DFT results

When the (130) surface plane of potassium zinc scandium telluride (KZnScTe₃) [Cmcm, orthorhombic] is calculated with r2SCAN+rVV10, the surface energy is 0.40 J/m².

We ran r2SCAN on calcium yttrium aluminum oxide (CaYAlO₄) [I4mm, tetragonal] and found that its energy of formation is -3.50 eV per atom.

We ran r2SCAN+U on lithium calcium uranium fluoride (Li₂CaUF₈) [I-4, tetragonal] and found that its shear modulus is 27 GPa and its Young's modulus is 72 GPa.

When chalcopyrite AgAlSe₂(101) surface [I-42d, tetragonal] is calculated with r2SCAN+rVV10, the surface energy is 0.54 J/m².

When Na₂Er₂B₂TeO₁₀ [P2₁/c, monoclinic] is calculated with r2SCAN, the bulk modulus is 113 GPa.

We ran Boltzmann equation in PET-OMat, on a structure that the potential relaxed and DFT didn't on magnesium gallium chromium sulfide (Mg₂GaCr₃S₈) [R-3m, rhombohedral] (temperature: 300) (remark: without scattering by spins) and found that its lattice thermal conductivity along b at 300 K by the Boltzmann equation in a learned potential is 7.79 W/(m K) and its lattice thermal conductivity along c at 300 K by the Boltzmann equation in a learned potential is 8.38 W/(m K).

When InTi3N2 [P63/mmc] is calculated with r2SCAN, the resistivity at 300 K of a square wire 8 nm wide in r2SCAN, with any correction for spin-orbit coupling is 95.7 μΩ cm, the Drude lifetime of the electrons at 300 K is 8.0 fs, the phonon-limited resistivity at 77 K by Ziman's formula in r2SCAN, with any correction for spin-orbit coupling is 5.57 μΩ cm, the plasma energy in r2SCAN is 2.82 eV, the rise of the phonon-limited resistivity with temperature at 300 K in r2SCAN, with any correction for spin-orbit coupling is 0.449 % per K and the ratio of the highest to the lowest resistivity by direction in r2SCAN, with any correction for spin-orbit coupling is 1.04.

We ran r2SCAN on strontium calcium oxide (SrCa₄O₅) [C2/m, monoclinic] and found that its net moment is 0.00 μB per atom.

We ran r2SCAN on Be₂GeSiAs₄ [I-4, tetragonal] and found that its density is 4.49 g/cm³, its energy above competing phases is 0 meV/atom and its cohesive energy is 3.72 eV/atom.

When Y3Cu2Ga3 [Cmcm] is calculated with r2SCAN, the energy of formation is -0.61 eV per atom.

When Cd₄TeS₃ [R3m, rhombohedral] is calculated with Boltzmann equation in the hybrid HSE06, the share of the lattice thermal conductivity that is tunnelling between modes at 300 K by the Boltzmann equation in HSE06 is 2.00 %, the ratio of the best direction's lattice thermal conductivity to the worst's at 300 K by the Boltzmann equation in HSE06 is 1.22, the lattice thermal conductivity in its worst direction at 300 K by the Boltzmann equation in HSE06 is 4.66 W/(m K), the mean width of the phonons, as a share of their frequency, in HSE06 at 300 K is 1.4 % and the mean lattice thermal conductivity at 300 K by the Boltzmann equation in HSE06 is 5.35 W/(m K).

When PbCr₂TeO₈ [Cmmm, orthorhombic] (temperature: 300, mass of: Pb, mass: 118.7) is calculated with Boltzmann equation in r2SCAN+U, with Pb's mass set to 118.7 (remark: without scattering by spins), the mean lattice thermal conductivity at 300 K by the Boltzmann equation in r2SCAN+U, with one element's mass changed is 23.39 W/(m K), the lattice thermal conductivity in its best direction at 300 K by the Boltzmann equation in r2SCAN+U, with one element's mass changed is 27.14 W/(m K), the lattice thermal conductivity in its worst direction at 300 K by the Boltzmann equation in r2SCAN+U, with one element's mass changed is 19.71 W/(m K), the ratio of the best direction's lattice thermal conductivity to the worst's at 300 K by the Boltzmann equation in r2SCAN+U, with one element's mass changed is 1.38, the mean lattice thermal conductivity with one isotope of each element at 300 K by the Boltzmann equation in r2SCAN+U, with one element's mass changed is 23.71 W/(m K) and the lattice thermal conductivity along a at 300 K by the Boltzmann equation in r2SCAN+U, with one element's mass changed is 23.31 W/(m K).

We ran r2SCAN on uranium platinum carbide (U₂PtC₂) [I4/mmm, tetragonal] and found that its ratio of the second-greatest to the greatest of the three principal plasma energies is 1, its share of sunlight that a flat surface absorbs is 51 %, its transmittance of daylight through a film 200 nm thick is 0.00 %, its plasmonic quality −ε1/ε2 at 555 nm is 0.00, its reflectance at 555 nm is 47 % and its contrast of the reflectance between polarisations at 555 nm is 3 points.

We ran r2SCAN on LaPd2Ge2 [I4/mmm] and found that its resistivity at 300 K of a square wire 8 nm wide in r2SCAN, with any correction for spin-orbit coupling is 24.4 μΩ cm, its Drude lifetime of the electrons at 300 K in r2SCAN, with any correction for spin-orbit coupling is 6.5 fs, its phonon-limited resistivity at 77 K by Ziman's formula is 5.92 μΩ cm, its plasma energy in r2SCAN, with any correction for spin-orbit coupling is 5.17 eV, its rise of the phonon-limited resistivity with temperature at 300 K in r2SCAN, with any correction for spin-orbit coupling is 0.345 % per K and its ratio of the highest to the lowest resistivity by direction in r2SCAN, with any correction for spin-orbit coupling is 2.44.

We ran r2SCAN+rVV10 on In2GeTe [I-42d] and found that its net moment is 0.00 μB per atom.

When Sc₂GeSe₄ [C2/m, monoclinic] is calculated with Boltzmann equation in r2SCAN+rVV10, the mean width of the phonons, as a share of their frequency, in r2SCAN with dispersion forces at 300 K is 8.1 %.

We ran PBEsol, with the gap widened to HSE06's on Ag₂CdSiSeS₃ [Cm, monoclinic] and found that its electronic permittivity with the gap widened to HSE06's is 6.0 and its static permittivity with the gap widened to HSE06's is 9.4.

We ran HSE06 on ScAsO₃ [R3m, rhombohedral] and found that its energy of formation is -2.44 eV per atom.

When ZnSiO₃ ilmenite is calculated with DD-RSH-CAM with spin-orbit coupling, the computed band gap is 7.64 eV.

We ran HSE06 on lead oxide (Pb₃O₄) [Pbam, orthorhombic] and found that its computed least direct gap is 2.57 eV.

We ran HSE06 on K₂Mg₂Si₂O₇ [P-31m, trigonal] and found that its computed least direct gap is 7.08 eV.

We ran HSE06 on Cu3ScS3 [R-3] and found that its birefringence at 193 nm on HSE06's bands is 0.152 and its refractive index at 193 nm on HSE06's bands is 2.20.

When Sr₂Ag₅Cd₅ intermetallic [Cmmm, orthorhombic] is calculated with r2SCAN, the shear modulus is 24 GPa and the Young's modulus is 63 GPa.

When indium zirconium nitride (InZr₃N₂) [P6₃/mmc, hexagonal] (gap: HSE06, wavelength: 193, period: 100, width: 30, height: 150) is calculated with PBEsol, with independent particles, the film's refractive index n at 193 nm is 1.97 and the film's extinction coefficient k at 193 nm is 2.00.